First-principles data

r2SCAN+rVV10 run on La2Si2O7 (amorphous), reaction La-O + CH3OH → La-OCH3 + H-O of one molecule with one La-O bond, at one 2.16 Å bond picked for a low transition state and for a low product, with the attacked La bonded to 6 O, and the leaving O to 3 La at angles of 127° and 138° to the bond (remark: this method missed its lab check on reaction energies; a learned potential made the glass; other bonds change too; the search is unsure in glasses with a metal; the attacked bond doesn't fully break) finished: reaction free energy ΔG (T = 25 °C, p = 1 bar for each gas) = -0.56 eV, reaction free energy ΔG (T = 400 °C, p = 1 bar for each gas) = 0.12 eV, reaction free energy ΔG (T = 900 °C, p = 1 bar for each gas) = 0.99 eV
r2SCAN+rVV10 run on Y2O3 (amorphous), reaction Y-O + H2 → Y-H + H-O of one molecule with one Y-O bond, at one 2.29 Å bond picked for a low transition state, with the attacked Y bonded to 6 O, and the leaving O to 3 Y at angles of 104° and 151° to the bond (remark: this method missed its lab check on reaction energies; a learned potential made the glass; other bonds change too; the search is unsure in glasses with a metal; the attacked bond doesn't fully break) finished: reaction free energy ΔG (T = 25 °C, p = 1 bar for each gas) = 0.47 eV, reaction free energy ΔG (T = 400 °C, p = 1 bar for each gas) = 0.97 eV, reaction free energy ΔG (T = 900 °C, p = 1 bar for each gas) = 1.64 eV
r2SCAN+rVV10 run on amorphous Si36O75H6 cell representing SiO2 with one OH per six silicon atoms, reaction Si-O + HBr → Si-Br + H-O of one molecule with one Si-O bond, at one 1.61 Å bond picked as typical, with the attacked Si bonded to 4 O, and the leaving O to 2 Si at an angle of 156° to the bond (remark: this method missed its lab check on reaction energies; the glass is a bond-switching model) finished: reaction free energy ΔG (T = 25 °C, p = 1 bar for each gas) = 1.60 eV, reaction free energy ΔG (T = 400 °C, p = 1 bar for each gas) = 2.15 eV, reaction free energy ΔG (T = 900 °C, p = 1 bar for each gas) = 2.85 eV
r2SCAN+rVV10 run on a-SiCN:H (21 at.% H, Si46N32C26H28), reaction Si-H + H2 → Si-H + H2 of one molecule with one Si-H bond, at one 1.47 Å bond picked for a low transition state, with the attacked Si bonded to 1 H, 2 N and 1 C, and the leaving H to 1 Si (remark: this method missed its lab check on reaction energies; the glass is a bond-switching model; this glass's gap and easiest reactions may be those of defects; an exchange, so it measures only a rearrangement of the glass) finished: reaction Gibbs energy including by-product desorption to the gas phase at 25 °C and 1 bar of each gas = 0.00 eV, reaction Gibbs energy including by-product desorption to the gas phase at 400 °C and 1 bar of each gas = 0.00 eV, reaction Gibbs energy including by-product desorption to the gas phase at 900 °C and 1 bar of each gas = 0.00 eV
r2SCAN+rVV10 run on amorphous SiOₓ with x = 1.75 (modelled as Si40O70), reaction Si-O + H2 → Si-H + H-O of one molecule with one Si-O bond, at one 1.63 Å bond picked as typical, with the attacked Si bonded to 3 O and 1 Si, and the leaving O to 2 Si at an angle of 144° to the bond (remark: this method missed its lab check on reaction energies; the glass is a bond-switching model) finished: reaction free energy ΔG (T = 25 °C, p = 1 bar for each gas) = 2.13 eV, reaction free energy ΔG (T = 400 °C, p = 1 bar for each gas) = 2.58 eV, reaction free energy ΔG (T = 900 °C, p = 1 bar for each gas) = 3.18 eV
r2SCAN+rVV10 run on amorphous GeS2, reaction S-S + CH3OH → S-OCH3 + H-S of one molecule with one S-S bond, at one 2.06 Å bond picked as typical, with the attacked S bonded to 1 S and 1 Ge, and the leaving S to 2 S at an angle of 107° to the bond (remark: this method missed its lab check on reaction energies; a learned potential made the glass) finished: reaction free energy ΔG (T = 25 °C, p = 1 bar for each gas) = 1.12 eV, reaction free energy ΔG (T = 400 °C, p = 1 bar for each gas) = 1.71 eV, reaction free energy ΔG (T = 900 °C, p = 1 bar for each gas) = 2.44 eV
r2SCAN+rVV10 run on amorphous TeO2, reaction Te-O + H2O → Te-OH + H-O of one molecule with one Te-O bond, at one 2.11 Å bond picked for a low transition state, with the attacked Te bonded to 4 O, and the leaving O to 2 Te at an angle of 125° to the bond (remark: this method missed its lab check on reaction energies; a learned potential made the glass; other bonds change too) finished: reaction free energy ΔG (T = 25 °C, p = 1 bar for each gas) = 0.51 eV, reaction free energy ΔG (T = 400 °C, p = 1 bar for each gas) = 1.12 eV, reaction free energy ΔG (T = 900 °C, p = 1 bar for each gas) = 1.89 eV
r2SCAN+rVV10 run on SiN:H (Si-rich, amorphous, H content 13 at.%, model Si52N56H16), reaction Si-H + H2 → Si-H + H2 of one molecule with one Si-H bond, at one 1.49 Å bond picked as typical, with the attacked Si bonded to 1 H, 1 N and 2 Si, and the leaving H to 1 Si (remark: this method missed its lab check on reaction energies; the glass is a bond-switching model; an exchange, so it measures only a rearrangement of the glass) finished: reaction Gibbs energy including by-product desorption to the gas phase at 25 °C and 1 bar of each gas = 0.00 eV, reaction Gibbs energy including by-product desorption to the gas phase at 400 °C and 1 bar of each gas = 0.00 eV, reaction Gibbs energy including by-product desorption to the gas phase at 900 °C and 1 bar of each gas = 0.00 eV